According to hybrid DFT (HSE06), the (1 1 0) facet of cubic Cs₂BiF₆ in Fm-3m (9.9 Å thin film) has a work function of 5.84 eV.

According to DFT-LDA, rhombohedral SnGe₃ in R3m has a density of states within about 0.2 eV of the Fermi level of 0.060 states/eV per atom.

At the DFT (r2SCAN) level, Zr3TiN4H4 in I4mm shows a formation energy of -1.05 eV/atom.

According to optB88-vdW, the (110) surface of CrIr5 in P4/mmm (5.7 Å film) has a work function of 5.14 eV.